{"compound": "cubic Li₂CaIn", "space_group": "Fm3̄m", "method": "PBEsol, quasi-harmonic to first order", "orientationally averaged linear TEC α at T = 300 K (GGA-PBEsol) [ppm/K]": 30.1, "GGA-PBEsol mean Grüneisen coefficient at 300 K": 1.46, "(∂P/∂T)_V at 300 K from PBEsol [MPa/K]": 2.61}
{"compound": "tetragonal LiCo₂P₂", "space_group": "I4/mmm", "method": "r²SCAN", "remark": "the magnetic order is undecided", "total magnetic moment per atom [μB per atom]": 0.06}
{"compound": "monoclinic GeSi₂O₆", "space_group": "C2", "method": "r²SCAN", "mean atomic volume [A^3/atom]": 13.0}
{"compound": "GaAlO3", "space_group": "R-3", "method": "r2SCAN, averaged at 300 K", "mean hole effective mass mh* [m_e]": 2.24}